Simulation summary

[HSE12s] cubic CmPd3 (Pm-3m): computed band gap = 0.0 eV